Simulation summary

crystal & case & functional & remark & result \\
\hline
Si–Ge bond cleavage in SiH$_2$(OH)-Ge(GeH$_3$)$_3$ (a cluster model of SiGe) by HF$_2$⁻ in aqueous solution & 3 further explicit waters, etchant at 1 mol/L, associative path & ωB97M-V/SMD//B3LYP-D4 & this method missed its lab check; ωB97M-V's barriers for Ge and SiGe are far above those from measured etch rates & largest free energy barrier at 25 °C measured from the reactants or any preceding minimum 50.9 kJ/mol; log10 of the per-bond transition state theory rate in s⁻¹ at 25 °C in 1 M etchant 3.9; log k$_2$ (Eyring, per bond, k$_2$ in M⁻¹ s⁻¹, 25 °C, infinite dilution) 3.9 \\
the aqueous cleavage of the Si-N bond of SiCl(OH)2-NHSiH3 (a cluster model of nitride with leftover Cl) by acid hydrolysis with H3O⁺ & 3 further explicit waters, etchant at 1 mol/L, associative path & PBE0-D3(BJ)/SMD//B3LYP-D4 & this method missed its lab check; ωB97M-V's Si-N barriers are far below those from measured etch rates & largest free energy barrier at 25 °C measured from the reactants or any preceding minimum 57.7 kJ/mol; log10 of the per-bond transition state theory rate in s⁻¹ at 25 °C in 1 M etchant 2.7 \\
SiH$_2$(SiH$_2$)$_3$ + OH⁻ reaction in water (Si-Si cleavage at SiH$_2$-SiH$_2$, ring cluster model of a-Si) & 3 further explicit waters, etchant at 1 mol/L, direct path with no adduct & LC-ωPBE-D3(BJ)/SMD//B3LYP-D4 & this method missed its lab check & largest free energy barrier at 25 °C measured from the reactants or any preceding minimum 58.4 kJ/mol; log10 of the per-bond transition state theory rate in s⁻¹ at 25 °C in 1 M etchant 2.6 \\
B–O bond cleavage in B(OH)$_2$-OB(OH)$_2$ (a cluster model of B$_2$O$_3$) by HF$_2$⁻ in aqueous solution & 3 further explicit waters, etchant at 1 mol/L, associative path & ωB97M-V/C-PCM//B3LYP-D4 & this method missed its lab check & largest free energy barrier at 25 °C measured from the reactants or any preceding minimum 57.5 kJ/mol; log10 of the per-bond transition state theory rate in s⁻¹ at 25 °C in 1 M etchant 2.7 \\